Simulation summary

- hexagonal ZnO(10-10) on top of rhombohedral MgTiO₃(01-12), lattice match 2: r²SCAN+rVV10 with HSE06 band edges valence offset (film less substrate) 0.929 eV, conduction offset (film less substrate) -1.82 eV
- monoclinic O12 Pb1 Sr4 Ti3 in Cm: r2SCAN density 5.89 g/cm³, energy above competing phases 27 meV/atom, cohesive energy 5.95 eV/atom
- hexagonal Cu1 Te4 Zr5 in P-6m2: r²SCAN+rVV10 formation energy -0.8 eV per atom
- orthorhombic Hf1 N2 Pa2 Si1 in Pmmn: r2SCAN smallest cell that fits diamond(001) within 2% 13 Å², strain at the best simple match to diamond(001) 0.5 %